Computed values

When interstitial hydrogen near the interface between Al2O3 and Ge(001) (0.5 Å into the amorphous Al2O3 from interface 2, the lower (001) face of Ge against Al2O3, bonded to 1 O at charge +1, bonded to 1 O at charge -1) is calculated with TASK (remark: one site in one model; shallow levels aren't counted; the H stays a proton, with its electrons on the stack's own atoms), the equilibrium charge state at EF = E_VBM of Ge is 1 e and the stable charge state with the Fermi level at the conduction band minimum of Ge is -1 e.